According to ωB97X-D3(BJ), gaseous PtMe2 (name: dimethylplatinum) has a Hirshfeld charge on the Pt atom of 0.19 e and a Hirshfeld charge on each methyl ligand of -0.10 e.
At the ωB97X-D3(BJ) level, gaseous PtCl(CO)⁺ (singlet, cation of: carbonylchloroplatinum) shows a Hirshfeld charge on the Pt atom of 0.69 e, a Hirshfeld charge on the Cl atom of 0.03 e and a Hirshfeld charge on the carbonyl ligand of 0.28 e.
According to ωB97X-D3(BJ), gaseous Pt(OH)2 (name: dihydroxoplatinum) (remark: a ground state's spin is unsure) has a Hirshfeld charge on the Pt atom of 0.37 e, a Hirshfeld charge on each hydroxo ligand of -0.19 e, a Hirshfeld spin population on the Pt atom of 1.42 and a Hirshfeld spin population on each hydroxo ligand of 0.29.
At the ωB97X-D3(BJ) level, gaseous PtBr⁺ (triplet, cation of: platinum monobromide) shows a Hirshfeld charge on the Pt atom of 0.73 e, a Hirshfeld charge on the Br atom of 0.27 e, a Hirshfeld spin population on the Pt atom of 1.32 and a Hirshfeld spin population on the Br atom of 0.68.
At the ωB97X-D3(BJ) level, gaseous PtMe2⁻ (doublet, anion of: dimethylplatinum) shows a Hirshfeld charge on the Pt atom of -0.18 e, a Hirshfeld charge on each methyl ligand of -0.41 e, a Hirshfeld spin population on the Pt atom of 0.73 and a Hirshfeld spin population on each methyl ligand of 0.14.
At the ωB97X-D3(BJ) level, gaseous PtH⁻ (singlet, anion of: platinum monohydride) shows a Hirshfeld charge on the Pt atom of -0.85 e and a Hirshfeld charge on the H atom of -0.15 e.
According to ωB97X-D3(BJ), gaseous PtO⁻ (doublet, anion of: platinum monoxide) has a Hirshfeld charge on the Pt atom of -0.50 e, a Hirshfeld charge on the O atom of -0.50 e, a Hirshfeld spin population on the Pt atom of 0.53 and a Hirshfeld spin population on the O atom of 0.47.
At the ωB97X-D3(BJ) level, gaseous Pt(CO)2(NCMe)⁻ (doublet, in loosely held pieces, anion of: (acetonitrile)dicarbonylplatinum) shows a Hirshfeld charge on the Pt atom of -0.23 e and a Hirshfeld spin population on the Pt atom of 0.17.
According to ωB97X-D3(BJ), gaseous PtMe3(OH)⁺ (doublet, rearranged, cation of: hydroxotrimethylplatinum) has a Hirshfeld charge on the Pt atom of 0.60 e and a Hirshfeld spin population on the Pt atom of 0.57.
According to ωB97X-D3(BJ), gaseous Pt(PF3)3 (name: tris(trifluorophosphine)platinum) has a Hirshfeld charge on the Pt atom of -0.03 e and a Hirshfeld charge on each trifluorophosphine ligand of 0.01 e.
At the ωB97X-D3(BJ) level, gaseous PtI2⁻ (doublet, anion of: platinum diiodide) shows a Hirshfeld charge on the Pt atom of -0.13 e, a Hirshfeld charge on each I atom of -0.43 e, a Hirshfeld spin population on the Pt atom of 0.80 and a Hirshfeld spin population on each I atom of 0.10.
According to ωB97X-D3(BJ), gaseous PtBr(CO)2⁻ (singlet, anion of: bromodicarbonylplatinum) has a Hirshfeld charge on the Pt atom of 0.02 e, a Hirshfeld charge on the Br atom of -0.56 e and a Hirshfeld charge on each carbonyl ligand of -0.23 e.
At the ωB97X-D3(BJ) level, gaseous Pt(MeCp)Me2⁺ (singlet, cation of: dimethyl(methylcyclopentadienyl)platinum) shows a Hirshfeld charge on the Pt atom of 0.56 e, a Hirshfeld charge on the methylcyclopentadienyl ligand of 0.52 e and a Hirshfeld charge on each methyl ligand of -0.03 e.
At the ωB97X-D3(BJ) level, gaseous PtF5⁺ (triplet, cation of: platinum pentafluoride) shows a Hirshfeld charge on the Pt atom of 1.24 e, a least positive Hirshfeld charge on one F atom of -0.10 e, a most positive Hirshfeld charge on one F atom of 0.02 e, a Hirshfeld spin population on the Pt atom of 0.92, a lowest Hirshfeld spin population on one F atom of 0.07 and a highest Hirshfeld spin population on one F atom of 0.30.
At the ωB97X-D3(BJ) level, gaseous Pt(CO)2(PH3)⁻ (doublet, anion of: dicarbonyl(phosphine)platinum) shows a Hirshfeld charge on the Pt atom of -0.14 e, a Hirshfeld charge on each carbonyl ligand of -0.37 e, a Hirshfeld charge on the phosphine ligand of -0.11 e, a Hirshfeld spin population on the Pt atom of 0.22, a Hirshfeld spin population on each carbonyl ligand of 0.31 and a Hirshfeld spin population on the phosphine ligand of 0.15.
At the ωB97X-D3(BJ) level, gaseous PtBr3⁻ (singlet, anion of: platinum tribromide) shows a Hirshfeld charge on the Pt atom of 0.11 e, a least positive Hirshfeld charge on one Br atom of -0.41 e and a most positive Hirshfeld charge on one Br atom of -0.28 e.
According to ωB97X-D3(BJ), gaseous PtMe2⁺ (doublet, cation of: dimethylplatinum) has a Hirshfeld charge on the Pt atom of 0.74 e, a Hirshfeld charge on each methyl ligand of 0.13 e, a Hirshfeld spin population on the Pt atom of 0.88 and a Hirshfeld spin population on each methyl ligand of 0.06.
At the ωB97X-D3(BJ) level, gaseous Pt(CO)2(PH3) (name: dicarbonyl(phosphine)platinum) shows a Hirshfeld charge on the Pt atom of 0.05 e, a Hirshfeld charge on each carbonyl ligand of -0.09 e and a Hirshfeld charge on the phosphine ligand of 0.13 e.
According to ωB97X-D3(BJ), gaseous Pt(CO)2(CNMe)⁻ (doublet, anion of: dicarbonyl(methyl isocyanide)platinum) has a Hirshfeld charge on the Pt atom of -0.02 e, a Hirshfeld charge on each carbonyl ligand of -0.30 e, a Hirshfeld charge on the methyl isocyanide ligand of -0.37 e, a Hirshfeld spin population on the Pt atom of 0.15, a Hirshfeld spin population on each carbonyl ligand of 0.18 and a Hirshfeld spin population on the methyl isocyanide ligand of 0.49.
At the ωB97X-D3(BJ) level, gaseous PtOBr⁻ (triplet, anion of: bromooxoplatinum) shows a Hirshfeld charge on the Pt atom of -0.10 e, a Hirshfeld charge on the O atom of -0.43 e, a Hirshfeld charge on the Br atom of -0.47 e, a Hirshfeld spin population on the Pt atom of 1.02, a Hirshfeld spin population on the O atom of 0.86 and a Hirshfeld spin population on the Br atom of 0.12.
According to ωB97X-D3(BJ), gaseous PtBr3 (name: platinum tribromide) has a Hirshfeld charge on the Pt atom of 0.35 e, a least positive Hirshfeld charge on one Br atom of -0.12 e, a most positive Hirshfeld charge on one Br atom of -0.10 e, a Hirshfeld spin population on the Pt atom of 0.55, a lowest Hirshfeld spin population on one Br atom of -0.02 and a highest Hirshfeld spin population on one Br atom of 0.23.